[r2SCAN+SOC] trigonal NbZr₅C₆ (P3̄m1): density of states within about 0.4 eV of the Fermi energy = 0.205 states/eV per atom
[r2SCAN+rVV10] monoclinic VNi (P2/m) (remark: doubtful: the cells may differ in a second way, such as a distortion that only some of them made, so their differences needn't come from the stated change): density of states within about 0.4 eV of the Fermi energy = 0.973 states/eV per atom
[rVV10] tetragonal BeCu₂GeTe₄ (I4̄2m): density of states within about 0.4 eV of the Fermi energy = 0.252 states/eV per atom
[GGA-PBEsol] tetragonal Al₄Nb₇Mo (I4/mmm): density of states within about 0.4 eV of the Fermi energy = 0.797 states/eV per atom
[r2SCAN+rVV10] cubic NbSnO₄ (P2₁3): density of states within about 0.4 eV of the Fermi energy = 0.198 states/eV per atom
[HSEsol] orthorhombic Zr₂Nb (Cmcm): density of states within about 0.4 eV of the Fermi energy = 0.868 states/eV per atom
[HSEsol] monoclinic HfIn₅Pt₄ (C2/m): density of states within about 0.4 eV of the Fermi energy = 0.205 states/eV per atom, mixing energy relative to Hf₃Pt₂ and In₃Pt₂ in the P3̄m1 structure = -61.47 meV atom⁻¹
[r²SCAN] Sc6NiRu2Ir3 (C2/m), +3% uniaxial strain along [010], other dimensions held: density of states within about 0.4 eV of the Fermi energy = 0.346 states/eV per atom, energy difference ΔE with respect to the unstrained lattice = 11.95 meV atom⁻¹, uniaxial stress (tension positive) = 7.559 GPa
[GGA-PBEsol] orthorhombic ordered ZrTaSi₀.₅Ge₀.₅ (Imma): density of states within about 0.4 eV of the Fermi energy = 0.417 states/eV per atom
[HSE12s] hcp Al (P63/mmc) (remark: doubtful: differences from other cells or methods may come from unequal k-meshes, smearings or other settings): density of states within about 0.4 eV of the Fermi energy = 0.371 states/eV per atom
[WC] tetragonal Zr₆Ti₄AgPd (I4/mmm): density of states within about 0.4 eV of the Fermi energy = 1.169 states/eV per atom
[r²SCAN] trigonal TiCr₅Se₆ (P3̄1m) (remark: doubtful): density of states within about 0.4 eV of the Fermi energy = 0.612 states/eV per atom, spin polarization near the Fermi level = 23.71 %, frequency of the highest optical mode at Γ in the computed cell = 245.0 cm-1, max. atomic spin moment ms = 3.760 μB
[r²SCAN] orthorhombic ordered Ta₁.₅Nb₂.₅Pt (Amm2): density of states within about 0.4 eV of the Fermi energy = 1.005 states/eV per atom, frequency of the highest optical mode at Γ in the computed cell = 234.2 cm-1, mixing energy relative to Ta₄Pt and Nb₄Pt in the Fmmm structure = 3.231 meV atom⁻¹
[r²SCAN] orthorhombic Fe₃CoNi (Cmcm): density of states within about 0.4 eV of the Fermi energy = 0.725 states/eV per atom, spin polarization near the Fermi level = -64.39 %, G_VRH = 82.35 GPa, E_Hill = 216.1 GPa, frequency of the highest optical mode at Γ in the computed cell = 316.2 cm-1, max. atomic spin moment ms = 2.931 μB
[r2SCAN-L] orthorhombic Ru₂CuPtO₈ (Immm): density of states within about 0.4 eV of the Fermi energy = 0.639 states/eV per atom
[HSE] CrZrAs2 (P-3m1): density of states within about 0.4 eV of the Fermi energy = 0.346 states/eV per atom, frequency of the highest optical mode at Γ in the computed cell = 268.7 cm-1, max. atomic spin moment ms = 3.360 μB
[r²SCAN] tetragonal Hf₈Rh₂AgAu (I4/mmm), (110) in-plane biaxial strain of -3%: density of states within about 0.4 eV of the Fermi energy = 0.556 states/eV per atom, energy difference ΔE with respect to the unstrained lattice = 24.59 meV atom⁻¹, mean in-plane stress (negative in compression) = -6.768 GPa
[LDA] orthorhombic ordered Ti₂BiSb₂.₅As₀.₅ (Amm2), (010) in-plane biaxial strain of +1.2%: density of states within about 0.4 eV of the Fermi energy = 0.490 states/eV per atom, energy difference ΔE with respect to the unstrained lattice = 3.700 meV atom⁻¹, mean in-plane stress (negative in compression) = 2.268 GPa
[GGA-PBEsol] monoclinic Mg₂Pd₃Sn (C2/m): density of states within about 0.4 eV of the Fermi energy = 0.361 states/eV per atom
[HSE] orthorhombic Ta₄W₄CuRu (Cmmm): density of states within about 0.4 eV of the Fermi energy = 0.352 states/eV per atom, frequency of the highest optical mode at Γ in the computed cell = 222.8 cm-1, mixing energy relative to Ta₂W₂Ru and Ta₂W₂Cu in the I4/mmm structure = 4.924 meV atom⁻¹
[GGA-PBEsol] Ti3Fe2Ga3 (P-62m): density of states within about 0.4 eV of the Fermi energy = 0.707 states/eV per atom, frequency of the highest optical mode at Γ in the computed cell = 281.9 cm-1
[rev-vdW-DF2] Cu2AuAsSe4 (I-42m): density of states within about 0.4 eV of the Fermi energy = 0.356 states/eV per atom
[GGA-PBEsol] La6As2Se3S (C2): density of states within about 0.4 eV of the Fermi energy = 0.483 states/eV per atom, G_VRH = 40.80 GPa, E_Hill = 104.0 GPa, ν_VRH = 0.275, polycrystalline longitudinal sound velocity = 4.542 km s⁻¹, vt (polycrystal) = 2.532 km s⁻¹
[LDA] hexagonal TiPtGe (P6̄m2): density of states within about 0.4 eV of the Fermi energy = 0.595 states/eV per atom
[r²SCAN] rhombohedral CoCN₂ (R3̄m) (remark: doubtful: a missing or small moment may come from starting with too little spin, or none): density of states within about 0.4 eV of the Fermi energy = 0.403 states/eV per atom, frequency of the highest optical mode at Γ in the computed cell = 1977 cm-1
[HSE] α-Sn (Fd-3m): density of states within about 0.4 eV of the Fermi energy = 0.040 states/eV per atom
[HSE] trigonal Sn₂GePb₉ (P3m1): density of states within about 0.4 eV of the Fermi energy = 0.257 states/eV per atom, G_VRH = 13.71 GPa, E_Hill = 36.10 GPa, elastic stiffness constant C11 = 51.50 GPa, elastic stiffness constant C12 = 22.66 GPa, elastic stiffness constant C13 = 22.42 GPa
[HSE] monoclinic La₃Tl₂Al (C2/m): density of states within about 0.4 eV of the Fermi energy = 0.495 states/eV per atom
[GGA-PBEsol] Ti (P6/mmm): density of states within about 0.4 eV of the Fermi energy = 1.145 states/eV per atom
[HSE] tetragonal Sc₃SiO (P4/mbm): density of states within about 0.4 eV of the Fermi energy = 0.358 states/eV per atom, frequency of the highest optical mode at Γ in the computed cell = 466.1 cm-1
[HSE] orthorhombic Ca₂SrMg (Cmmm): density of states within about 0.4 eV of the Fermi energy = 0.867 states/eV per atom, frequency of the highest optical mode at Γ in the computed cell = 184.3 cm-1
[vdW-DF2] Sn2Te2S (C2/m) (remark: doubtful: the cells may differ in a second way, such as a distortion that only some of them made, so their differences needn't come from the stated change): density of states within about 0.4 eV of the Fermi energy = 0.587 states/eV per atom, frequency of the highest optical mode at Γ in the computed cell = 144.1 cm-1